According to r²SCAN shifted to the HSE06 gap, CaHfN2 in R-3m has a n∞ of 2.71, a high-frequency dielectric constant of 7.33, a 589 nm refractive index of 3.08, an optical anisotropy Δn in the long-wavelength limit of 0.139, a refractive-index anisotropy at 589 nm of 0.158 and a direct optical absorption onset E_onset at 1 μm⁻¹ of 2.33 eV.

At the r²SCAN shifted to the HSE06 gap level, BaSbAsO6 in P312 shows a n∞ of 1.80, a high-frequency dielectric constant of 3.23, a 589 nm refractive index of 1.82, an optical anisotropy Δn in the long-wavelength limit of 0.029, a refractive-index anisotropy at 589 nm of 0.032 and a reciprocal dispersive power of 48.

At the r²SCAN shifted to the HSE06 gap level, LiRhS2 in P-3m1 shows a n∞ of 3.19, a high-frequency dielectric constant of 10.2, a 589 nm refractive index of 4.04, an optical anisotropy Δn in the long-wavelength limit of 0.409, a refractive-index anisotropy at 589 nm of 0.330 and a direct optical absorption onset E_onset at 1 μm⁻¹ of 2.20 eV.

According to r²SCAN+rVV10 shifted to the HSE06 gap, C19H16O in Cc has a n∞ of 1.86, a high-frequency dielectric constant of 3.47, a 589 nm refractive index of 1.97, an optical anisotropy Δn in the long-wavelength limit of 0.369, a refractive-index anisotropy at 589 nm of 0.487 and a reciprocal dispersive power of 8.2.

According to r²SCAN shifted to the HSE06 gap, rutile MgF2 in P42/mnm has a n∞ of 1.37, a high-frequency dielectric constant of 1.89, a 589 nm refractive index of 1.38, an optical anisotropy Δn in the long-wavelength limit of 0.013, a refractive-index anisotropy at 589 nm of 0.013 and a reciprocal dispersive power of 130. As measured, it has a refractive index of 1.378 (293 K), an electronic permittivity of 1.9 (rutile) and a size of the birefringence of 0.012 (single crystal, at 589.3 nm).

According to r²SCAN shifted to the HSE06 gap, LiRhP2O7 in P2_1 has a n∞ of 1.79, a high-frequency dielectric constant of 3.21, a 589 nm refractive index of 1.83, an optical anisotropy Δn in the long-wavelength limit of 0.072, a refractive-index anisotropy at 589 nm of 0.092 and a reciprocal dispersive power of 26.

At the r²SCAN+U shifted to the HSE06 gap level, α-MnB2O4 shows a n∞ of 1.76, a high-frequency dielectric constant of 3.09, a 589 nm refractive index of 1.77, an optical anisotropy Δn in the long-wavelength limit of 0.021, a refractive-index anisotropy at 589 nm of 0.021 and a reciprocal dispersive power of 75.

At the r²SCAN+U+rVV10 shifted to the HSE06 gap level, CsYNiCl6 in P312 shows a n∞ of 1.66, a high-frequency dielectric constant of 2.76, a 589 nm refractive index of 1.69, an optical anisotropy Δn in the long-wavelength limit of 0.012, a refractive-index anisotropy at 589 nm of 0.014 and a reciprocal dispersive power of 39.

According to r²SCAN shifted to the HSE06 gap, K2NaBiF6 in P2_1/c has a n∞ of 1.52, a high-frequency dielectric constant of 2.32, a 589 nm refractive index of 1.54, an optical anisotropy Δn in the long-wavelength limit of 0.005, a refractive-index anisotropy at 589 nm of 0.006 and a reciprocal dispersive power of 45.

At the r²SCAN+rVV10 shifted to the HSE06 gap level, Cs2Pa2S5 in Cmce shows a n∞ of 3.32, a high-frequency dielectric constant of 11.0, a 589 nm refractive index of 2.31, an optical anisotropy Δn in the long-wavelength limit of 1.314, a refractive-index anisotropy at 589 nm of 0.184 and a direct optical absorption onset E_onset at 1 μm⁻¹ of 0.73 eV.

At the r²SCAN+rVV10 shifted to the HSE06 gap level, Rb2LaYSe4 in P2/m shows a n∞ of 2.24, a high-frequency dielectric constant of 5.03, a 589 nm refractive index of 2.39, an optical anisotropy Δn in the long-wavelength limit of 0.111, a refractive-index anisotropy at 589 nm of 0.152 and a reciprocal dispersive power of 11.

At the r²SCAN+rVV10 shifted to the HSE06 gap level, C16H14CaN2O4 in C2/c shows a n∞ of 1.82, a high-frequency dielectric constant of 3.31, a 589 nm refractive index of 1.89, an optical anisotropy Δn in the long-wavelength limit of 0.459, a refractive-index anisotropy at 589 nm of 0.564 and a reciprocal dispersive power of 14.

According to r²SCAN shifted to the HSE06 gap, Pb3(SeO3)2Cl2 in C2/c has a n∞ of 2.08, a high-frequency dielectric constant of 4.33, a 589 nm refractive index of 2.14, an optical anisotropy Δn in the long-wavelength limit of 0.139, a refractive-index anisotropy at 589 nm of 0.153 and a reciprocal dispersive power of 24.

According to r²SCAN shifted to the HSE06 gap, ZrMo2O8 in C2/c has a n∞ of 2.18, a high-frequency dielectric constant of 4.77, a 589 nm refractive index of 2.25, an optical anisotropy Δn in the long-wavelength limit of 0.160, a refractive-index anisotropy at 589 nm of 0.179 and a reciprocal dispersive power of 24.

At the r²SCAN shifted to the HSE06 gap level, calcium titanosilicate (CaTiSiO5) in C2/c shows a n∞ of 1.94, a high-frequency dielectric constant of 3.77, a 589 nm refractive index of 1.99, an optical anisotropy Δn in the long-wavelength limit of 0.157, a refractive-index anisotropy at 589 nm of 0.181 and a reciprocal dispersive power of 27. As measured, it has a refractive index of 1.9 (sphene (titanite), at 589 nm, least principal value). As measured, CaTiSiO5 (titanite, P21/c) has a size of the birefringence of 0.121 (single crystal, at 589 nm, maximum birefringence).

At the r²SCAN+rVV10 shifted to the HSE06 gap level, CsHICl in Pm shows a n∞ of 1.67, a high-frequency dielectric constant of 2.80, a 589 nm refractive index of 1.71, an optical anisotropy Δn in the long-wavelength limit of 0.215, a refractive-index anisotropy at 589 nm of 0.240 and a reciprocal dispersive power of 29.

According to r²SCAN shifted to the HSE06 gap, Li2GdIO6 in R-3 has a n∞ of 1.84, a high-frequency dielectric constant of 3.37, a 589 nm refractive index of 1.86, an optical anisotropy Δn in the long-wavelength limit of 0.034, a refractive-index anisotropy at 589 nm of 0.036 and a reciprocal dispersive power of 45.

At the r²SCAN shifted to the HSE06 gap level, LuMg2Cr3S8 in R-3m shows a n∞ of 2.50, a high-frequency dielectric constant of 6.23, a 589 nm refractive index of 2.68, an optical anisotropy Δn in the long-wavelength limit of 0.058, a refractive-index anisotropy at 589 nm of 0.078 and a reciprocal dispersive power of 8.7.

According to r²SCAN shifted to the HSE06 gap, Li3CaReN3 in R-3 has a n∞ of 2.68, a high-frequency dielectric constant of 7.16, a 589 nm refractive index of 3.24, an optical anisotropy Δn in the long-wavelength limit of 0.131, a refractive-index anisotropy at 589 nm of 0.507 and a direct optical absorption onset E_onset at 1 μm⁻¹ of 1.95 eV.

According to r²SCAN shifted to the HSE06 gap, HoPtF7 in P2_1/c has a n∞ of 1.63, a high-frequency dielectric constant of 2.65, a 589 nm refractive index of 1.65, an optical anisotropy Δn in the long-wavelength limit of 0.012, a refractive-index anisotropy at 589 nm of 0.012 and a reciprocal dispersive power of 48.

According to r²SCAN shifted to the HSE06 gap, GaPaS4 in I41/amd has a n∞ of 2.91, a high-frequency dielectric constant of 8.49, a 589 nm refractive index of 3.84, an optical anisotropy Δn in the long-wavelength limit of 0.160, a refractive-index anisotropy at 589 nm of 0.103 and a direct optical absorption onset E_onset at 1 μm⁻¹ of 1.86 eV.

At the r²SCAN shifted to the HSE06 gap+SOC level, Tl2U3O8(TeO3)2 in P-1 shows a n∞ of 1.99, a high-frequency dielectric constant of 3.95, a 589 nm refractive index of 2.04, an optical anisotropy Δn in the long-wavelength limit of 0.110, a refractive-index anisotropy at 589 nm of 0.111 and a reciprocal dispersive power of 24.

According to r²SCAN shifted to the HSE06 gap, K3MnRh3S8 in R-3m has a n∞ of 2.95, a high-frequency dielectric constant of 8.71, a 589 nm refractive index of 3.38, an optical anisotropy Δn in the long-wavelength limit of 0.677, a refractive-index anisotropy at 589 nm of 1.325 and a direct optical absorption onset E_onset at 1 μm⁻¹ of 1.45 eV.

At the r²SCAN shifted to the HSE06 gap level, BaLaCuO2(BO3) in P4bm shows a n∞ of 2.04, a high-frequency dielectric constant of 4.15, a 589 nm refractive index of 2.13, an optical anisotropy Δn in the long-wavelength limit of 0.254, a refractive-index anisotropy at 589 nm of 0.353 and a reciprocal dispersive power of 13.

According to r²SCAN+rVV10 shifted to the HSE06 gap, Cs6Te2Se in Immm has a n∞ of 1.90, a high-frequency dielectric constant of 3.63, a 589 nm refractive index of 2.02, an optical anisotropy Δn in the long-wavelength limit of 0.003, a refractive-index anisotropy at 589 nm of 0.003 and a direct optical absorption onset E_onset at 1 μm⁻¹ of 3.13 eV.

At the r²SCAN shifted to the HSE06 gap level, SrCa3(CO3)4 in R32 shows a n∞ of 1.61, a high-frequency dielectric constant of 2.58, a 589 nm refractive index of 1.62, an optical anisotropy Δn in the long-wavelength limit of 0.152, a refractive-index anisotropy at 589 nm of 0.160 and a reciprocal dispersive power of 64.

At the r²SCAN shifted to the HSE06 gap level, AlCmO3 in R-3c shows a n∞ of 2.01, a high-frequency dielectric constant of 4.05, a 589 nm refractive index of 2.04, an optical anisotropy Δn in the long-wavelength limit of 0.025, a refractive-index anisotropy at 589 nm of 0.025 and a reciprocal dispersive power of 57.

According to r²SCAN+rVV10 shifted to the HSE06 gap, C9H14Br2O2 in P-1 has a n∞ of 1.66, a high-frequency dielectric constant of 2.77, a 589 nm refractive index of 1.68, an optical anisotropy Δn in the long-wavelength limit of 0.076, a refractive-index anisotropy at 589 nm of 0.081 and a reciprocal dispersive power of 54.

At the r²SCAN shifted to the HSE06 gap level, AgHfTeO6 in C2/c shows a n∞ of 2.28, a high-frequency dielectric constant of 5.18, a 589 nm refractive index of 3.16, an optical anisotropy Δn in the long-wavelength limit of 0.355, a refractive-index anisotropy at 589 nm of 1.850 and a direct optical absorption onset E_onset at 1 μm⁻¹ of 2.07 eV.

According to r²SCAN+U shifted to the HSE06 gap, Sr3MnTiO7 in I4mm has a n∞ of 2.24, a high-frequency dielectric constant of 5.00, a 589 nm refractive index of 2.41, an optical anisotropy Δn in the long-wavelength limit of 0.015, a refractive-index anisotropy at 589 nm of 0.113 and a direct optical absorption onset E_onset at 1 μm⁻¹ of 2.35 eV.

At the r²SCAN+rVV10 shifted to the HSE06 gap level, Rb6ZnCl8 in R-3 shows a n∞ of 1.62, a high-frequency dielectric constant of 2.63, a 589 nm refractive index of 1.64, an optical anisotropy Δn in the long-wavelength limit of 0.003, a refractive-index anisotropy at 589 nm of 0.004 and a reciprocal dispersive power of 47.

At the r²SCAN+U shifted to the HSE06 gap level, IrV3O9 in C2/c shows a n∞ of 2.56, a high-frequency dielectric constant of 6.56, a 589 nm refractive index of 3.15, an optical anisotropy Δn in the long-wavelength limit of 0.098, a refractive-index anisotropy at 589 nm of 0.198 and a direct optical absorption onset E_onset at 1 μm⁻¹ of 1.76 eV.